First-principles data

BEEF-vdW on rescaled rev-vdW-DF2 geometries run on atomic nitrogen occupying a subsurface interstice of the stepped Ir(211) facet, the most weakly bound atom of an adsorbed layer of 9.6 N atoms/nm² (7 per cell), with the others left on the surface, most stable site up to 2.15 Å deep (remark: the same calculation in rev-vdW-DF2 missed its lab check on pure metals; reference state: metastable, as a structure with two adatoms bonded lies lower) finished: relative energy vs. surface N = 1.07 eV
r2SCAN+rVV10 on rescaled rev-vdW-DF2 geometries run on Cu(111) with subsurface interstitial N, the most weakly bound atom of an adsorbed layer of 5.9 N atoms/nm² (3 per cell), with the others left on the surface, most stable site up to 2.15 Å deep (remark: the same calculation in rev-vdW-DF2 missed its lab check on pure metals; this atom moved to a lower site on the surface, so it may no longer be the most weakly bound; metastable, as a structure with a displaced host atom lies lower; reference state: metastable, as a structure with two adatoms bonded lies lower) finished: relative energy vs. surface N = 0.45 eV
r2SCAN+rVV10 on rescaled rev-vdW-DF2 geometries run on subsurface interstitial N under the Mo(111) surface, the most weakly bound atom of an adsorbed layer of 9.7 N atoms/nm² (5 per cell), with the others left on the surface, most stable site up to 2.15 Å deep (remark: the same calculation in rev-vdW-DF2 missed its lab check on pure metals; the layer reconstructs the surface, and other reconstructions may be lower; metastable, as a structure with one of the layer's atoms under the surface lies lower) finished: relative energy vs. surface N = 0.92 eV